Calculated properties

Q: What does r2SCAN meta-GGA give for cubic Al₈SbAs₇ [F4̄3m, no. 216]?
A: The temperature derivative of the energy gap at room temperature is -0.36 meV/K, the zero-point renormalisation (ZPR) of Eg is -69 meV, the vibrational correction to the energy gap at room temperature including zero-point motion is -144 meV, the ΔEg (0 K → 300 K) is -75 meV and the ⟨ε∞⟩ is 8.50.

Task: estimate the r2SCAN meta-GGA result for La(CO3)F [P-62m].
Answer: phonon frequency ω of the mode with the highest Raman intensity 253 cm⁻¹, percent area of the most intense Raman band 18, Raman efficiency (strongest line) 45 ×10⁻⁹ per cm per sr, Raman efficiency summed over all modes 250 ×10⁻⁹ per cm per sr and ⟨ε∞⟩ 3.11